formula; system; theory; remark; result
(101)-oriented alpha-cristobalite SiO2 with a silanol number of 4.9 OH/nm2 (all single silanols); "reaction O-Sn(NMe2)3* + H2S → O-Sn(NMe2)2(SH)* + HNMe2 (co-reactant's ligand exchange; following O-H* + Sn(NMe2)4 → O-Sn(NMe2)3* + HNMe2; the grafted Sn is bonded to one O of the surface), simulation cell of area 1.63 nm²"; transition-state theory on r2SCAN+rVV10; this method missed its lab check on barriers; "base-10 logarithm of the forward reaction rate (s⁻¹ per vacant site) for the gaseous reactant at 1 Torr and 100 °C 5.0; base-10 logarithm of the forward reaction rate (s⁻¹ per vacant site) for the gaseous reactant at 1 Torr and 200 °C 4.2; base-10 logarithm of the forward reaction rate (s⁻¹ per vacant site) for the gaseous reactant at 1 Torr and 300 °C 3.7; base-10 logarithm of the forward reaction rate (s⁻¹ per vacant site) for the gaseous reactant at 1 Torr and 400 °C 3.4; log10 k (s⁻¹) from an intermediate, T = 100 °C 9.3; log10 k (s⁻¹) from an intermediate, T = 200 °C 10.0"
clean Ge(111)-(2×2) adatom reconstruction; "reaction H2O(g) → OH* + H* (dissociative adsorption; OH goes to the Ge adatom and H to the Ge rest atom) at an adatom and the nearest rest atom (bare Ge and bare Ge), surface supercell of 1.66 nm²"; transition-state theory on HSE06-D3(BJ)//r2SCAN+rVV10; r2SCAN+rVV10 missed its lab check on barriers; "log₁₀ of the rate of crossing the barrier from the gas, per free site, in s⁻¹, at p = 1 Torr and T = 300 °C -1.2; log₁₀ of the rate of crossing the barrier from the gas, per free site, in s⁻¹, at p = 1 Torr and T = 400 °C -0.7; log₁₀ of the rate of crossing the barrier from the gas, per free site, in s⁻¹, at p = 1 Torr and T = 500 °C -0.3; lg(k/s⁻¹), adsorbed state → TS, at 300 °C 5.7; lg(k/s⁻¹), adsorbed state → TS, at 400 °C 6.5; lg(k/s⁻¹), adsorbed state → TS, at 500 °C 7.1"
β-Si3N4(0001) with a mixed termination of 6.0 NH and 6.0 F per nm²; "etch step (*N)SiF3 + COF2(g) → *N(COF) + SiF4(g) (COF2 breaking the last Si-N back bond; once the site has reacted with 2 HF), in-plane cell area of 1.50 nm²"; transition-state theory on rev-vdW-DF2//r2SCAN+rVV10; r2SCAN+rVV10 missed its lab check on barriers; "base-10 logarithm of the reaction rate in s⁻¹ per unoccupied site, starting from the gaseous reactant at 1 Torr and 25 °C -34.8; base-10 logarithm of the reaction rate in s⁻¹ per unoccupied site, starting from the gaseous reactant at 1 Torr and 250 °C -19.8; base-10 logarithm of the reaction rate in s⁻¹ per unoccupied site, starting from the gaseous reactant at 1 Torr and 600 °C -11.6; log₁₀[k(25 °C)/s⁻¹] for reaction from the adsorbed complex -28.7; log₁₀[k(250 °C)/s⁻¹] for reaction from the adsorbed complex -11.9; log₁₀[k(600 °C)/s⁻¹] for reaction from the adsorbed complex -2.9"